DFT results

With DFT (r2SCAN), we obtain for La7 O7 Se5 V1 in #63 an avg. Bader charge (La) of 2.03 e, an avg. Bader charge (V) of 1.63 e, an avg. Bader charge (O) of -1.35 e and an avg. Bader charge (Se) of -1.29 e.
With DFT (r2SCAN), we obtain for Al1 Ge1 Hf4 in #124 a free-carrier plasma frequency of 3.36 eV, a root-mean-square Fermi velocity of 3.74 ×10⁵ m/s, a product of resistivity and mean free path of 17.5 ×10⁻¹⁶ Ω m², a lowest Drude plasma frequency of 2.91 eV, a Drude plasma energy (maximum over directions) of 4.12 eV and a ρλ along the most favorable axis of 11.4 ×10⁻¹⁶ Ω m².
With r²SCAN+rVV10, we obtain for Li2 Rb1 Se4 Ta1 in #40 a magnitude of the Ta quadrupole coupling constant of 563 MHz and a highest ν_NQR(Ta) of 116 MHz.
Calculations on Ca2Cu2SbP in P-6m2 with DFT (r2SCAN) yield a percentage of solar radiation absorbed by an opaque slab of 58 %, a daylight transmittance of a 10 nm film of 20 %, a bandwidth of hyperbolic dispersion of 0.00 eV and an average interband contribution to Im(ε) in the 800–2500 nm range of 0.36.